Relaxed structures from a DFT study of a Si vacancy near the interface of Si2N2O on Si(001)

They can include metastable forms and reference structures, such as a clean host or a free molecule. Learned potentials proposed many of the starting structures, and made any amorphous part.

A periodic cell (H8N50O25Si160, charge -1, net moment 1 μB), relaxed in r2SCAN:
243
Lattice="11.5491 0 0 0 11.5491 0 -0.0578 0.2343 28.0609" pbc="T T T"
O 7.366 7.493 0.107
N 11.343 0.224 0.161
N 3.516 3.324 0.345
Si 9.511 3.911 0.72
Si 6.547 11.483 0.655
Si 1.392 0.333 0.897
Si 5.109 3.694 0.927
Si 5.896 7.642 0.863
Si 1.38 7.771 0.9
Si 9.715 0.101 0.979
Si 10.486 7.813 1.001
Si 2.091 4.017 1.131
Si 5.812 1.809 2.115
Si 9.625 5.874 2.087
Si 5.959 9.655 2.101
Si 1.899 9.81 2.053
Si 5.578 5.719 2.189
Si 9.532 2.066 2.256
Si 9.762 9.683 2.26
Si 1.673 2.093 2.417
Si 1.923 5.979 2.363
Si 3.893 9.768 3.399
Si 3.8 1.934 3.51
Si 7.639 5.826 3.455
Si 7.625 2 3.599
Si 11.474 5.789 3.613
Si 7.782 9.634 3.576
Si 0.091 9.761 3.635
Si 3.819 5.941 3.704
Si 11.362 2.06 3.758
Si 7.687 0.047 4.925
Si 3.814 0.059 4.91
Si 3.811 3.903 4.907
Si 7.657 3.951 4.914
Si 7.667 7.721 4.924
Si 11.522 7.78 4.942
Si 3.849 7.906 4.943
Si 11.502 0.092 5.033
Si 11.463 3.966 5.075
Si 1.909 0.092 6.33
Si 5.745 0.079 6.278
Si 1.901 3.927 6.327
Si 5.729 3.958 6.279
Si 1.903 7.805 6.315
Si 5.755 7.821 6.324
Si 9.582 7.772 6.319
Si 9.562 0.066 6.356
Si 9.523 3.959 6.366
Si 5.74 2.027 7.639
Si 1.893 2.015 7.698
Si 9.554 2.013 7.695
Si 1.894 5.862 7.69
Si 5.713 5.866 7.674
Si 9.55 5.87 7.722
Si 1.872 9.723 7.701
Si 5.742 9.745 7.693
Si 9.55 9.699 7.714
Si 3.827 2.042 9.031
Si 11.489 2.016 9.046
Si 7.631 2.024 9.052
Si 3.806 5.85 9.066
Si 7.622 5.864 9.079
Si 11.487 5.855 9.064
Si 3.812 9.742 9.059
Si 7.632 9.748 9.094
Si 11.492 9.723 9.066
Si 11.479 0.111 10.432
Si 3.814 0.15 10.414
Si 11.477 3.92 10.442
Si 3.807 7.793 10.388
Si 7.608 7.801 10.416
Si 11.477 7.793 10.424
Si 7.622 0.142 10.461
Si 3.795 3.924 10.456
Si 7.626 3.92 10.455
Si 1.887 7.802 11.737
Si 9.552 0.123 11.816
Si 1.881 0.184 11.761
Si 5.698 0.157 11.843
Si 1.844 3.925 11.816
Si 5.71 3.888 11.848
Si 9.55 3.89 11.839
Si 5.7 7.782 11.787
Si 9.522 7.829 11.774
Si 1.894 9.771 13.013
Si 5.727 5.84 13.145
Si 1.902 5.888 13.121
Si 9.553 5.885 13.092
Si 5.637 9.727 13.098
Si 9.447 9.755 13.17
Si 1.84 2.042 13.26
Si 5.673 2.03 13.344
Si 9.56 1.971 13.295
Si 11.509 9.833 14.294
Si 11.485 5.979 14.409
Si 3.826 5.823 14.522
Si 7.664 5.822 14.489
Si 3.735 9.807 14.454
Si 7.452 9.721 14.555
Si 7.644 1.902 14.717
Si 3.695 1.979 14.727
Si 11.488 2.027 14.714
Si 3.779 7.829 15.726
Si -0.011 7.988 15.664
Si 7.577 7.748 15.825
Si 7.833 3.949 15.916
Si 0.019 4.171 15.869
Si 11.441 11.476 15.948
Si 3.891 11.54 16.021
Si 3.811 4.005 16.077
Si 7.356 11.491 16.165
Si 9.59 8.209 16.919
Si 1.871 7.847 17.071
Si 5.622 7.977 17.135
Si 5.92 3.683 17.212
Si 1.864 11.105 17.187
Si 9.408 11.126 17.185
Si 9.764 4.427 17.336
Si 1.834 4.61 17.337
N 1.932 9.432 17.947
O 9.521 1.028 18.022
N 1.718 6.275 18.023
N 9.197 9.571 18.075
N 6.13 2.172 18.184
H 10.098 3.361 18.299
Si 6.336 0.44 18.411
O 1.561 3.466 18.512
Si 9.823 6.573 18.472
O 5.251 7.094 18.48
N 1.976 0.628 18.573
N 6.36 4.628 18.653
N 8.316 7.129 19.118
N 5.007 11.117 19.254
Si 1.787 2.144 19.421
Si 3.465 0.303 19.523
Si 8.943 1.427 19.463
Si 6.685 3.168 19.475
Si 5.544 5.861 19.482
Si 8.377 8.83 19.466
N 11.087 7.071 19.635
Si 1.766 9.448 19.65
N 7.576 0.432 19.748
Si 1.168 6.541 19.672
N 8.295 2.97 19.942
H 7.972 6.655 19.947
O 6.889 9.337 19.916
N 3.443 1.976 19.959
N 4.156 5.036 20.035
O 0.213 9.688 20.092
N 2.176 7.887 20.306
O 10.157 1.102 20.485
N 2.743 10.6 20.538
Si 5.535 9.993 20.591
Si 4.165 3.331 20.681
Si 10.932 8.424 20.715
O 5.764 3.021 20.828
N 1.377 5.289 20.778
N 0.841 2.45 20.931
O 6.32 6.405 20.861
N 9.31 8.805 20.932
Si 3.036 5.41 21.251
N 4.787 8.562 21.367
Si 7.495 0.321 21.48
Si 10.885 2.024 21.593
Si 8.468 3.239 21.648
O 10.081 3.454 21.783
Si 1.357 3.869 21.77
Si 3.14 8.098 21.762
N 5.976 11.174 21.827
N 3.071 3.809 21.877
H 7.741 4.422 22.091
Si 5.948 7.437 22.088
O 0.032 8.164 22.186
Si 2.496 10.776 22.209
N 8.658 10.956 22.319
N 8.039 1.744 22.434
N 3.102 6.553 22.497
Si 8.713 9.279 22.456
N 7.216 8.44 22.736
O 1.124 11.425 22.737
O 3.627 11.712 22.801
N 2.632 9.243 22.92
Si 5.178 0.316 23.161
N 10.762 1.366 23.207
Si 9.121 0.691 23.369
N 5.19 2.029 23.359
H 6.056 2.548 23.368
N 0.821 4.249 23.428
N 5.407 6.389 23.473
Si 11.13 8.069 23.735
H 6.873 8.723 23.655
Si 0.834 1.03 23.855
O 7.969 6.044 23.882
N 10.551 6.499 23.949
N 9.77 9.136 23.894
N 2.204 2.097 23.955
Si 3.8 5.958 23.987
Si 3.883 2.578 24.274
N 3.509 4.292 24.434
Si 11.341 5.097 24.42
Si 6.544 5.959 24.619
Si 2.241 9.348 24.577
Si 1.901 3.649 24.654
Si 9.234 5.936 24.837
N 0.921 8.215 24.822
N 5.505 11.348 24.757
H 1.834 10.691 24.862
N 8.546 11.561 24.893
N 9.899 4.346 25.021
H 5.342 10.394 25.051
O 6.554 4.459 25.233
Si 9.228 10.029 25.264
O 0.582 0.659 25.424
N 3.233 6.771 25.409
O 3.49 9.291 25.689
O 6.455 7.098 25.79
N 4.139 2.037 25.946
N 0.687 5.538 25.876
Si 1.536 6.986 25.867
Si 5.45 0.953 26.029
N 6.886 1.948 26.13
O 8.095 9.177 26.084
N 9.819 1.73 26.321
N 1.642 3.226 26.328
O 8.937 6.676 26.258
O 10.419 10.474 26.291
Si 8.281 0.974 26.354
Si 9.784 3.424 26.447
Si 10.998 0.46 26.531
Si 6.893 3.611 26.599
Si 7.72 7.7 26.61
Si 3.573 7.956 26.63
Si 2.959 2.417 27.129
Si 0.815 4.416 27.25
N 8.389 3.873 27.362
N 2.01 7.691 27.381
O 5.476 11.635 27.422
O 5.807 4.217 27.592
N 10.806 3.98 27.7
O 4.732 8.048 27.719
H 10.016 8.197 27.654
O 2.421 1.006 27.794
N 8.155 0.287 27.997

A periodic cell (H8N50O25Si160, charge -1, net moment 1 μB), relaxed in r2SCAN:
243
Lattice="11.5491 0 0 0 11.5491 0 -0.0578 0.2343 28.0609" pbc="T T T"
N 11.349 0.232 0.144
O 7.374 7.496 0.11
N 3.517 3.351 0.352
Si 6.546 11.489 0.639
Si 9.509 3.906 0.704
Si 5.889 7.668 0.834
Si 1.392 0.352 0.891
Si 5.115 3.71 0.921
Si 1.386 7.801 0.874
Si 9.722 0.107 0.968
Si 10.486 7.824 0.995
Si 2.086 4.035 1.133
Si 5.8 1.817 2.109
Si 9.615 5.88 2.072
Si 5.95 9.668 2.096
Si 1.886 9.828 2.057
Si 5.563 5.743 2.17
Si 9.524 2.069 2.252
Si 9.756 9.692 2.258
Si 1.661 2.107 2.416
Si 1.908 6.003 2.351
Si 7.623 5.839 3.445
Si 3.879 9.778 3.4
Si 3.786 1.939 3.508
Si 7.612 2.005 3.597
Si 11.457 5.801 3.607
Si 7.769 9.643 3.575
Si 0.074 9.769 3.643
Si 3.803 5.95 3.694
Si 11.348 2.067 3.758
Si 3.788 0.069 4.915
Si 7.662 0.053 4.93
Si 3.79 3.911 4.902
Si 7.634 3.962 4.912
Si 7.643 7.729 4.924
Si 3.822 7.911 4.941
Si 11.473 0.101 5.041
Si 11.491 7.785 4.951
Si 11.439 3.975 5.074
Si 1.879 0.099 6.337
Si 5.716 0.088 6.287
Si 1.876 3.932 6.326
Si 5.703 3.964 6.282
Si 1.874 7.807 6.319
Si 5.726 7.827 6.324
Si 9.546 7.775 6.335
Si 9.53 0.071 6.369
Si 9.499 3.964 6.374
Si 1.853 2.025 7.707
Si 5.702 2.035 7.651
Si 9.508 2.017 7.714
Si 1.859 5.863 7.694
Si 5.675 5.873 7.676
Si 9.513 5.87 7.745
Si 1.834 9.726 7.707
Si 5.702 9.749 7.698
Si 9.508 9.705 7.733
Si 3.784 2.049 9.044
Si 7.581 2.025 9.083
Si 11.446 2.025 9.059
Si 7.57 5.846 9.095
Si 3.766 5.852 9.072
Si 11.459 5.868 9.083
Si 3.769 9.747 9.066
Si 7.581 9.748 9.113
Si 11.456 9.729 9.082
Si 11.438 0.119 10.449
Si 3.76 0.154 10.426
Si 3.772 7.796 10.394
Si 7.581 7.786 10.419
Si 7.551 0.137 10.493
Si 3.731 3.932 10.472
Si 7.524 3.912 10.504
Si 11.393 3.931 10.456
Si 11.469 7.808 10.455
Si 9.501 0.133 11.817
Si 1.838 0.216 11.791
Si 1.766 3.955 11.809
Si 5.67 7.732 11.775
Si 1.886 7.842 11.79
Si 9.499 7.828 11.779
Si 5.612 0.134 11.89
Si 5.591 3.831 11.93
Si 9.458 3.924 11.863
Si 1.822 5.899 13.135
Si 9.486 5.92 13.146
Si 5.649 9.661 13.084
Si 1.913 9.83 13.089
Si 5.643 5.818 13.182
Si 9.475 9.755 13.158
Si 9.403 1.989 13.277
Si 1.715 2.093 13.265
Si 5.454 1.948 13.473
Si 11.513 9.864 14.323
Si 3.719 5.732 14.541
Si 7.575 5.847 14.531
Si 11.432 6.042 14.461
Si 3.806 9.663 14.503
Si 7.492 9.719 14.508
Si 11.327 2.092 14.649
Si 7.496 1.881 14.726
Si 3.379 1.94 14.937
Si 3.632 7.697 15.759
Si 7.489 7.798 15.849
Si -0.03 8.06 15.753
Si 7.763 3.939 15.905
Si 11.503 4.186 15.86
Si 11.436 11.578 15.883
Si 3.728 3.983 16.143
Si 7.17 11.463 16.163
Si 4.76 10.431 16.562
Si 2.063 0.496 16.837
Si 9.531 8.225 16.933
Si 5.465 8.091 17.103
Si 5.886 3.686 17.235
Si 9.343 11.146 17.209
Si 9.695 4.424 17.315
Si 1.793 7.833 17.269
Si 1.756 4.604 17.363
N 3.454 11.172 17.435
O 9.446 1.051 18.022
N 1.635 6.218 18.053
N 9.15 9.591 18.077
N 6.176 2.199 18.225
H 10.04 3.355 18.269
N 1.623 0.873 18.451
Si 9.78 6.551 18.473
O 5.247 7.232 18.509
Si 6.391 0.503 18.619
O 1.435 3.608 18.619
N 6.34 4.686 18.637
Si 3.387 0.226 19.134
N 8.286 7.137 19.118
Si 1.712 2.229 19.435
Si 1.768 9.236 19.424
N 5.087 11.197 19.402
Si 8.97 1.492 19.495
Si 6.701 3.249 19.498
Si 5.498 5.927 19.452
Si 8.368 8.833 19.477
Si 1.128 6.446 19.716
N 11.033 6.946 19.674
N 7.645 0.477 19.847
N 3.409 1.962 19.764
O 0.201 9.525 19.841
H 7.927 6.663 19.942
O 6.903 9.356 19.928
N 8.302 3.029 19.99
N 4.114 5.06 19.964
N 2.631 10.55 20.232
N 2.184 7.785 20.301
O 10.2 1.167 20.48
Si 4.131 3.29 20.561
Si 5.581 10.033 20.642
Si 10.925 8.372 20.659
O 5.734 3.05 20.803
N 1.37 5.275 20.874
O 6.281 6.415 20.852
N 9.326 8.811 20.917
N 0.862 2.461 20.995
Si 3.058 5.397 21.245
N 4.8 8.59 21.374
Si 7.564 0.325 21.56
Si 10.903 2.054 21.632
Si 8.481 3.256 21.706
Si 3.153 8.082 21.725
O 10.092 3.477 21.842
N 3.12 3.775 21.836
Si 1.402 3.851 21.823
Si 2.472 10.789 21.944
N 6.087 11.131 21.916
Si 5.956 7.453 22.089
O 0.039 8.199 22.136
H 7.723 4.414 22.159
N 8.764 10.962 22.332
N 8.087 1.752 22.493
N 3.144 6.549 22.495
Si 8.752 9.28 22.453
O 3.663 11.72 22.457
O 1.16 11.467 22.61
N 7.246 8.444 22.724
N 2.603 9.296 22.779
Si 5.13 0.307 23.105
N 10.808 1.366 23.231
H 6.093 2.498 23.322
Si 9.181 0.69 23.407
N 5.21 2.008 23.354
N 0.861 4.225 23.472
N 5.435 6.403 23.484
H 6.899 8.739 23.638
Si 11.16 8.063 23.693
Si 0.895 0.993 23.82
O 7.998 6.049 23.886
N 10.59 6.49 23.923
N 9.795 9.111 23.895
N 2.268 2.059 23.958
Si 3.829 5.958 23.988
Si 3.936 2.591 24.273
N 3.535 4.287 24.417
Si 11.379 5.1 24.438
Si 2.263 9.376 24.449
Si 6.572 5.952 24.619
Si 1.943 3.608 24.659
N 0.976 8.221 24.745
N 5.346 11.346 24.727
Si 9.27 5.942 24.829
H 1.882 10.722 24.759
N 8.55 11.533 24.898
N 9.93 4.351 25.021
H 5.172 10.396 25.03
O 6.569 4.443 25.216
Si 9.249 10.006 25.263
O 0.613 0.634 25.4
N 3.252 6.751 25.421
O 3.513 9.276 25.564
O 6.482 7.068 25.81
N 0.675 5.588 25.91
Si 1.555 7.015 25.85
Si 5.436 0.945 26.007
N 4.166 2.078 25.964
N 6.89 1.924 26.107
O 8.115 9.163 26.087
Si 8.29 0.96 26.346
N 9.832 1.717 26.292
N 1.653 3.245 26.328
O 8.974 6.676 26.256
O 10.445 10.463 26.28
Si 9.8 3.413 26.435
Si 11.021 0.453 26.506
Si 6.897 3.588 26.58
Si 7.745 7.686 26.616
Si 3.589 7.992 26.581
Si 2.975 2.442 27.136
Si 0.817 4.437 27.249
N 8.396 3.851 27.343
N 2.023 7.767 27.348
O 5.489 11.617 27.397
O 5.822 4.2 27.585
N 10.814 3.966 27.698
O 4.75 8.117 27.671
H 10.005 8.222 27.653
O 2.432 1.029 27.797
N 8.161 0.29 27.994

A periodic cell (H8N50O25Si160, charge -1, net moment 1 μB), relaxed in r2SCAN:
243
Lattice="11.5491 0 0 0 11.5491 0 -0.0578 0.2343 28.0609" pbc="T T T"
O 7.347 7.47 0.098
N 11.325 0.23 0.17
N 3.499 3.338 0.353
Si 9.493 3.918 0.722
Si 6.534 11.49 0.683
Si 1.38 0.336 0.9
Si 5.098 3.704 0.927
Si 5.882 7.635 0.862
Si 1.36 7.772 0.902
Si 9.7 0.105 0.994
Si 10.472 7.815 0.995
Si 2.072 4.028 1.136
Si 1.896 9.813 2.039
Si 5.814 1.82 2.115
Si 9.618 5.879 2.084
Si 5.959 9.65 2.1
Si 5.578 5.719 2.189
Si 9.526 2.074 2.257
Si 9.754 9.683 2.259
Si 1.667 2.096 2.415
Si 1.915 5.987 2.364
Si 3.895 9.771 3.38
Si 3.804 1.935 3.492
Si 7.639 5.831 3.453
Si 7.625 2.009 3.602
Si 11.469 5.792 3.606
Si 7.781 9.635 3.576
Si 0.091 9.763 3.62
Si 3.819 5.944 3.693
Si 11.359 2.063 3.752
Si 3.826 0.06 4.889
Si 7.696 0.051 4.921
Si 3.828 3.9 4.879
Si 7.669 3.959 4.913
Si 7.678 7.724 4.921
Si 11.531 7.786 4.925
Si 3.862 7.913 4.919
Si 11.508 0.093 5.019
Si 11.471 3.969 5.065
Si 1.924 0.09 6.3
Si 5.753 0.083 6.265
Si 9.577 0.07 6.348
Si 1.926 3.919 6.286
Si 5.737 3.963 6.264
Si 1.922 7.81 6.281
Si 5.763 7.827 6.308
Si 9.6 7.78 6.304
Si 9.539 3.967 6.364
Si 5.753 2.032 7.621
Si 1.942 5.858 7.625
Si 1.922 2.014 7.659
Si 9.579 2.019 7.688
Si 5.727 5.872 7.651
Si 9.585 5.887 7.709
Si 1.9 9.723 7.668
Si 5.755 9.748 7.677
Si 9.574 9.701 7.703
Si -0.012 2.022 9.013
Si 3.84 2.044 9.01
Si 7.646 2.029 9.03
Si 0.015 5.849 8.996
Si 3.819 5.862 9.038
Si 7.64 5.884 9.042
Si -0.017 9.72 9.036
Si 3.826 9.749 9.042
Si 7.65 9.752 9.071
Si -0.001 0.116 10.39
Si 7.628 0.142 10.436
Si 3.83 0.156 10.398
Si 0.012 3.938 10.394
Si 3.806 3.939 10.418
Si 7.652 3.942 10.407
Si 0.041 7.766 10.357
Si 3.828 7.8 10.37
Si 7.613 7.809 10.396
Si 9.617 7.742 11.619
Si 9.604 0.121 11.72
Si 9.619 3.899 11.735
Si 1.917 0.202 11.773
Si 5.706 0.162 11.829
Si 1.891 3.944 11.832
Si 5.727 3.913 11.779
Si 5.698 7.832 11.787
Si 1.946 7.854 11.772
Si 9.609 9.662 12.929
Si 9.599 5.858 13.026
Si 1.96 5.928 13.14
Si 5.714 5.851 13.092
Si 2.013 9.826 13.088
Si 5.524 9.768 13.146
Si 9.652 1.995 13.171
Si 1.961 2.057 13.278
Si 5.616 2.078 13.268
Si 7.625 9.527 14.15
Si -0.005 9.851 14.248
Si 7.678 5.714 14.382
Si 11.499 6.011 14.381
Si 7.681 1.989 14.466
Si 3.882 5.896 14.57
Si -0.011 2.072 14.653
Si 3.696 10.134 14.744
Si 3.776 1.854 14.806
Si 7.724 11.395 15.478
Si 7.559 7.66 15.624
Si -0.016 8.032 15.653
Si 3.79 7.961 15.692
Si 0.024 4.201 15.837
Si 7.816 3.886 15.893
Si -0.026 11.52 15.902
Si 3.815 3.998 16.011
Si 9.472 8.21 16.799
Si 9.43 11.243 17.036
Si 1.885 7.842 17.07
Si 5.691 8.06 17.062
Si 1.941 11.017 17.134
Si 5.879 3.612 17.193
Si 9.748 4.457 17.282
Si 1.849 4.623 17.297
Si 6.834 10.232 17.265
N 8.679 9.671 17.905
O 9.297 1.04 17.993
N 1.7 6.282 18.021
N 1.903 9.402 17.977
N 6.124 2.088 18.219
H 10.055 3.442 18.315
Si 9.767 6.626 18.422
O 5.341 7.152 18.418
N 2.022 0.621 18.495
O 1.527 3.479 18.468
N 6.306 4.599 18.627
Si 6.26 0.402 18.717
N 8.252 7.14 19.093
Si 1.758 2.158 19.36
Si 5.513 5.886 19.424
Si 8.874 1.43 19.498
Si 6.643 3.165 19.48
Si 8.243 8.812 19.51
N 4.891 11.154 19.503
Si 3.353 0.311 19.628
N 11.02 7.052 19.619
Si 1.116 6.537 19.657
Si 1.663 9.444 19.661
N 7.541 0.446 19.918
H 7.927 6.628 19.91
N 3.384 2.003 19.959
N 8.248 2.976 19.969
N 4.116 5.078 20.009
O 6.785 9.331 19.998
O 0.079 9.664 20.014
N 2.089 7.898 20.341
O 10.143 1.117 20.45
N 2.552 10.621 20.574
Si 4.118 3.36 20.663
Si 10.857 8.401 20.701
Si 5.468 9.997 20.743
O 5.711 3.037 20.827
N 1.336 5.292 20.767
O 6.267 6.432 20.829
N 0.814 2.454 20.903
N 9.236 8.815 20.916
Si 2.996 5.433 21.238
N 4.711 8.564 21.433
Si 7.481 0.327 21.617
Si 10.863 2.036 21.579
Si 8.436 3.243 21.677
O 10.051 3.461 21.773
Si 1.332 3.868 21.755
Si 3.057 8.1 21.799
N 3.047 3.837 21.87
N 5.991 11.135 21.969
H 7.703 4.424 22.113
Si 5.902 7.425 22.092
O -0.042 8.187 22.176
Si 2.416 10.769 22.249
N 8.691 10.966 22.368
N 8.031 1.763 22.51
N 3.045 6.551 22.511
Si 8.681 9.285 22.479
N 7.178 8.438 22.734
O 1.067 11.418 22.81
O 3.594 11.705 22.751
N 2.567 9.245 22.961
Si 5.117 0.311 23.223
N 10.751 1.405 23.214
Si 9.134 0.712 23.422
N 5.157 2.023 23.383
H 6.038 2.517 23.416
N 0.795 4.236 23.418
N 5.375 6.373 23.463
Si 11.091 8.06 23.739
H 6.844 8.695 23.665
Si 0.81 1.063 23.884
O 7.94 6.041 23.866
N 10.524 6.483 23.924
N 9.727 9.113 23.915
N 2.194 2.104 23.964
Si 3.767 5.958 23.987
Si 3.865 2.594 24.302
N 3.483 4.301 24.437
Si 11.312 5.084 24.406
Si 6.518 5.951 24.61
Si 2.186 9.351 24.62
Si 1.876 3.661 24.659
Si 9.206 5.929 24.821
N 0.873 8.206 24.833
N 5.414 11.348 24.818
H 1.772 10.687 24.923
N 8.521 11.562 24.919
N 9.868 4.34 25.011
H 5.246 10.398 25.121
O 6.535 4.453 25.226
Si 9.203 10.028 25.284
O 0.558 0.694 25.447
N 3.205 6.777 25.404
O 3.447 9.292 25.715
O 6.434 7.101 25.77
N 0.667 5.523 25.856
Si 1.507 6.976 25.867
N 4.123 2.067 25.971
Si 5.414 0.966 26.074
N 6.858 1.948 26.148
O 8.07 9.18 26.103
O 8.917 6.677 26.237
N 9.791 1.735 26.327
N 1.623 3.232 26.332
O 10.411 10.478 26.288
Si 8.254 0.978 26.38
Si 9.758 3.429 26.447
Si 10.974 0.469 26.547
Si 6.869 3.615 26.603
Si 7.697 7.694 26.604
Si 3.544 7.946 26.64
Si 2.937 2.433 27.146
Si 0.793 4.419 27.252
N 8.366 3.882 27.363
N 1.982 7.672 27.382
O 5.444 11.652 27.463
O 5.78 4.236 27.582
H 10.005 8.192 27.645
N 10.783 3.989 27.693
O 4.712 8.034 27.719
O 2.404 1.014 27.792
N 8.138 0.29 28.013

A periodic cell (H8N50O25Si160), relaxed in r2SCAN:
243
Lattice="11.5491 0 0 0 11.5491 0 -0.0578 0.2343 28.0609" pbc="T T T"
O 7.351 7.463 0.098
N 11.326 0.235 0.174
N 3.499 3.344 0.352
Si 9.494 3.922 0.714
Si 6.537 11.493 0.685
Si 1.379 0.343 0.906
Si 5.098 3.709 0.926
Si 5.886 7.637 0.859
Si 1.358 7.775 0.895
Si 9.702 0.112 0.998
Si 10.469 7.823 0.994
Si 2.071 4.035 1.131
Si 1.893 9.817 2.038
Si 5.811 1.829 2.119
Si 9.614 5.886 2.081
Si 5.959 9.653 2.099
Si 5.574 5.725 2.189
Si 9.524 2.085 2.258
Si 9.753 9.69 2.26
Si 1.661 2.109 2.419
Si 1.908 5.994 2.362
Si 3.892 9.78 3.377
Si 3.797 1.949 3.495
Si 7.635 5.842 3.453
Si 7.622 2.025 3.605
Si 11.462 5.804 3.608
Si 7.778 9.647 3.576
Si 0.088 9.775 3.622
Si 3.812 5.956 3.691
Si 11.351 2.082 3.76
Si 3.818 0.072 4.886
Si 7.689 0.064 4.921
Si 3.818 3.917 4.882
Si 7.662 3.976 4.919
Si 7.671 7.737 4.92
Si 11.523 7.8 4.927
Si 3.855 7.926 4.917
Si 11.5 0.107 5.019
Si 11.457 3.989 5.077
Si 1.916 0.107 6.299
Si 5.743 0.099 6.263
Si 1.917 3.941 6.293
Si 5.726 3.982 6.268
Si 1.915 7.828 6.28
Si 5.755 7.844 6.306
Si 9.591 7.8 6.306
Si 9.567 0.087 6.35
Si 9.523 3.995 6.382
Si 5.74 2.048 7.619
Si 1.93 5.883 7.632
Si 1.911 2.03 7.658
Si 9.563 2.035 7.692
Si 5.714 5.895 7.654
Si 9.565 5.923 7.731
Si 1.889 9.741 7.668
Si 9.56 9.719 7.708
Si 5.743 9.766 7.675
Si 7.627 2.048 9.033
Si 11.524 2.041 9.01
Si 3.828 2.065 9.009
Si 0.006 5.88 9.008
Si 3.81 5.891 9.045
Si 11.521 9.74 9.036
Si 3.815 9.771 9.041
Si 7.611 5.923 9.067
Si 7.632 9.774 9.075
Si -0.021 0.134 10.386
Si 3.817 0.176 10.398
Si 7.608 0.16 10.441
Si -0.003 3.959 10.386
Si 3.799 3.962 10.413
Si 7.643 3.965 10.403
Si 0.024 7.798 10.374
Si 3.812 7.832 10.383
Si 7.569 7.856 10.434
Si 9.591 7.757 11.624
Si 9.587 0.137 11.719
Si 9.609 3.914 11.731
Si 1.899 0.231 11.764
Si 5.683 0.199 11.841
Si 1.879 3.975 11.814
Si 5.721 3.954 11.77
Si 1.938 7.877 11.79
Si 5.639 7.894 11.853
Si 9.559 9.676 12.924
Si 9.583 5.869 13.022
Si 1.944 5.942 13.141
Si 5.706 5.877 13.101
Si 1.947 9.87 13.102
Si 9.643 2.009 13.164
Si 5.48 9.864 13.245
Si 1.944 2.09 13.254
Si 5.631 2.121 13.256
Si 7.6 9.542 14.185
Si 11.482 9.848 14.249
Si 7.67 5.718 14.386
Si 11.483 6.011 14.374
Si 7.686 2.001 14.472
Si -0.014 2.089 14.638
Si 3.869 5.882 14.56
Si 3.776 1.892 14.746
Si 3.549 10.117 14.852
Si 7.761 11.41 15.496
Si 7.564 7.656 15.635
Si -0.022 8.022 15.648
Si 3.789 7.925 15.733
Si 0.013 4.204 15.83
Si 7.817 3.892 15.897
Si -0.022 11.53 15.877
Si 3.82 3.983 16.025
Si 9.479 8.198 16.81
Si 1.876 7.798 17.071
Si 5.71 8.053 17.081
Si 1.92 10.944 17.102
Si 9.46 11.235 17.061
Si 5.892 3.596 17.204
Si 9.747 4.45 17.286
Si 1.839 4.603 17.286
Si 6.869 10.226 17.283
N 8.698 9.665 17.911
O 9.316 1.034 18.001
N 1.689 6.255 18.021
N 1.912 9.378 17.961
N 6.142 2.072 18.22
H 10.058 3.428 18.308
N 2.11 0.585 18.401
O 1.518 3.441 18.437
Si 9.773 6.61 18.431
O 5.351 7.137 18.424
N 6.318 4.584 18.632
Si 6.281 0.389 18.73
N 8.258 7.13 19.094
Si 1.781 2.128 19.326
Si 5.522 5.869 19.433
Si 8.889 1.418 19.509
Si 6.66 3.15 19.487
Si 8.258 8.798 19.524
N 4.915 11.127 19.504
Si 3.383 0.282 19.605
N 11.025 7.031 19.626
Si 1.119 6.513 19.664
Si 1.668 9.425 19.656
N 7.557 0.434 19.925
N 3.399 1.978 19.926
H 7.924 6.619 19.908
N 8.265 2.965 19.972
N 4.123 5.056 20.004
O 6.8 9.319 19.996
O 0.081 9.639 19.984
N 2.097 7.881 20.33
O 10.158 1.084 20.449
N 2.538 10.624 20.548
Si 4.127 3.334 20.654
Si 10.866 8.386 20.704
O 5.718 3.011 20.823
N 1.347 5.262 20.759
O 6.277 6.415 20.832
Si 5.49 9.98 20.757
N 0.833 2.413 20.872
N 9.248 8.802 20.924
Si 3.006 5.405 21.239
N 4.722 8.548 21.428
Si 7.497 0.318 21.628
Si 10.885 2.002 21.573
Si 8.464 3.232 21.682
Si 1.341 3.832 21.742
O 10.083 3.435 21.756
Si 3.069 8.082 21.794
N 3.055 3.804 21.859
N 6.008 11.123 21.975
H 7.741 4.42 22.115
Si 5.912 7.41 22.098
O -0.024 8.189 22.173
Si 2.424 10.762 22.233
N 8.707 10.955 22.371
N 8.05 1.754 22.512
N 3.053 6.532 22.503
Si 8.691 9.275 22.489
N 7.184 8.431 22.733
O 3.609 11.704 22.706
O 1.078 11.407 22.802
N 2.58 9.237 22.945
Si 5.121 0.306 23.221
N 10.768 1.388 23.212
Si 9.15 0.701 23.429
N 5.165 2.016 23.383
H 6.049 2.504 23.437
N 0.799 4.21 23.401
N 5.381 6.364 23.464
Si 11.101 8.052 23.737
H 6.846 8.692 23.661
Si 0.825 1.045 23.889
O 7.945 6.034 23.865
N 10.532 6.473 23.908
N 9.737 9.102 23.92
N 2.205 2.088 23.964
Si 3.774 5.947 23.989
Si 3.873 2.586 24.306
N 3.484 4.291 24.428
Si 11.318 5.069 24.386
Si 6.525 5.942 24.613
Si 2.198 9.343 24.608
Si 1.879 3.649 24.656
Si 9.216 5.924 24.815
N 0.886 8.198 24.823
N 5.402 11.342 24.816
H 1.79 10.682 24.906
N 8.527 11.552 24.92
N 9.874 4.332 25
H 5.239 10.391 25.122
O 6.534 4.442 25.222
Si 9.21 10.019 25.29
N 3.213 6.769 25.401
O 0.567 0.677 25.451
O 3.455 9.282 25.705
N 0.68 5.509 25.834
O 6.441 7.09 25.773
Si 1.515 6.966 25.859
N 4.129 2.066 25.976
Si 5.416 0.96 26.075
N 6.862 1.941 26.143
O 8.073 9.173 26.103
O 8.929 6.674 26.231
N 9.798 1.73 26.321
N 1.626 3.222 26.329
O 10.415 10.472 26.295
Si 8.259 0.974 26.38
Si 9.762 3.425 26.441
Si 10.979 0.464 26.55
Si 6.871 3.608 26.601
Si 7.705 7.685 26.605
Si 3.549 7.94 26.637
Si 2.941 2.432 27.149
Si 0.796 4.415 27.242
N 8.369 3.878 27.355
N 1.984 7.665 27.376
O 5.448 11.648 27.465
O 5.786 4.233 27.583
H 9.997 8.201 27.646
N 10.784 3.993 27.685
O 4.715 8.036 27.716
O 2.409 1.017 27.803
N 8.141 0.294 28.016
